Computed values

4H-SiC (P63mc), interstitial Mo, 4H polytype, charge +2, spin 1, about Cs symmetry, nucleus: C with 4 Si at 1.85 to 2.04 Å and 1 Mo at 2.17 Å, 2.17 Å from the atom with the most spin, mean of 2 alike / r2SCAN on HSE06 geometries (remark: the ground state is unsure; in a test radical the isotropic part was over 25% off the all-electron value) / isotropic ¹³C hyperfine coupling constant: 4.91 MHz / b(¹³C) (where A∥ = a + 2b): 4.65 MHz
carbon (Fd-3m, cubic), substitutional Hg, charge +1, spin 3/2, about Td symmetry, nucleus: C with 4 C at 1.54 to 1.56 Å, 2.56 Å from the atom with the most spin, mean of 12 alike / DD-PBE0 on HSE06 geometries / isotropic ¹³C hyperfine coupling constant: 3.17 MHz / b(¹³C) (where A∥ = a + 2b): -0.39 MHz / Voronoi atomic spin population ρ: 0.015 electrons